- MoReS4, sheet: rSCAN electronic DOS in a window of about ±0.2 eV centered on the Fermi energy 0.475 states/eV per atom
- Hg2PBr (R3m): PBE+D4 electronic DOS in a window of about ±0.2 eV centered on the Fermi energy 0.129 states/eV per atom
- fluorite-type cobalt disilicide: SCAN electronic DOS in a window of about ±0.2 eV centered on the Fermi energy 0.323 states/eV per atom, average electron speed at the Fermi level 7.953 10⁵ m/s
- Cl2 K5 N1 (P4/mmm, no. 123): revPBE (remark: doubtful) electronic DOS in a window of about ±0.2 eV centered on the Fermi energy 0.206 states/eV per atom